Calculated properties

crystal  system  method  remark  HF adsorption energy per pair of charges placed on the faces, relative to the clean slab (negative if exothermic) [eV]
free-standing ZrO2 slab (parent phase: polar orthorhombic Pca21, orientation: (011), cation layers: 8)  spontaneous polarization along c, positive termination gains 1 F⁻ and negative termination gains 1 H⁺, both per 38 Å²  LDA on r²SCAN+rVV10 geometries  not checked against measurements; the bare film is only metastable  -3.337